three-step thermal ALD of CoSi$_{2}$ with Co(CO)$_{3}$(NO), SiHCl$_{3}$ and H$_{2}$ pulses, in that order, on Si-terminated CoSi$_{2}$(111), doses: 10 Pa for 2 s then 100 Pa for 10 s then 100 Pa for 10 s, with 5 s purges by a mean-field microkinetic model on optB88-vdW//rev-vdW-DF2 (worse than guessing on published processes) (remark: this model missed its lab check; the model has no sink for the precursor's carbon, so any that stays limits growth; some by-products' volatility is assumed; saturation is unsure, as dense layers rebuild the surface; no growth of CoSi2, with solid SiO2 favoured; that may be false, as this functional puts deposition too far uphill; not yet steady) -> net Co atom uptake per ALD cycle at 300 °C 0.030 atoms/nm², net Si atom uptake per ALD cycle at 300 °C 0.060 atoms/nm²